Simulation summary

[r2SCAN meta-GGA] Y3ScC2Te2 (P3m1): (ρλ)_max (worst transport axis) = 174 ×10⁻¹⁶ Ω m²
[r2SCAN meta-GGA] triclinic Mg₂Pd₆BP (#2): (ρλ)_max (worst transport axis) = 31.5 ×10⁻¹⁶ Ω m²
[r2SCAN meta-GGA] Y2NiPt4Si3 (P-4m2): (ρλ)_max (worst transport axis) = 38.5 ×10⁻¹⁶ Ω m²
[r2SCAN meta-GGA] monoclinic ScZr₂TaC₄ (#10): (ρλ)_max (worst transport axis) = 29.6 ×10⁻¹⁶ Ω m²
[r2SCAN meta-GGA] Ba2NiAu6Ge (R-3m): (ρλ)_max (worst transport axis) = 23.2 ×10⁻¹⁶ Ω m²
[r2SCAN meta-GGA] rhombohedral YRu₃Si₇ (#167): (ρλ)_max (worst transport axis) = 31.9 ×10⁻¹⁶ Ω m²
[r2SCAN meta-GGA] tetragonal Y₂PdGa (#123): (ρλ)_max (worst transport axis) = 22.8 ×10⁻¹⁶ Ω m²
[r2SCAN meta-GGA] Sc5Mg4Zn (P4/mmm): (ρλ)_max (worst transport axis) = 21.5 ×10⁻¹⁶ Ω m², degree of transport spin polarisation = -8 %
[r2SCAN meta-GGA] Sc5As4P (I4/m): (ρλ)_max (worst transport axis) = 53.1 ×10⁻¹⁶ Ω m²
[r2SCAN meta-GGA] La2Ir3ZnAl4 (P-4m2): (ρλ)_max (worst transport axis) = 22.4 ×10⁻¹⁶ Ω m²
[r2SCAN meta-GGA] rhombohedral CuNi₆S₈ (#148): (ρλ)_max (worst transport axis) = 66.0 ×10⁻¹⁶ Ω m², degree of transport spin polarisation = 10 %
[r2SCAN meta-GGA] monoclinic Sr₂CaTaO₆ (#14): (ρλ)_max (worst transport axis) = 143 ×10⁻¹⁶ Ω m², degree of transport spin polarisation = -100 %